Computed values

Calculations on the (110) surface of CoSn4 (Ccce) (8.2 Å film) with r²SCAN yield a calculated E$_{gap}$ of 0.00 eV.